Calculated properties

compound	case	functional	remark	intrinsic-atomic-orbital (IAO) charge of Br (ground state) [e]
HfO$_{2}$/SiO$_{2}$ dielectric stack on the (001) surface of Si$_{0.75}$Ge$_{0.25}$ constrained in plane to the Si lattice constant	added Br atom (bonded to 1 Si at 2.23 Å; 1.5 Å into the amorphous SiO2 from the Si0.75Ge0.25/SiO2 interface at the channel's lower face) at a Si dangling bond (backed by two Ge and one O) with added Br (charge 0; 0.6 Å into the amorphous SiO2 from the Si0.75Ge0.25/SiO2 interface at the channel's lower face) in a stack	HSE06	one small model of the interface; the alloy is an ordered stand-in	-0.21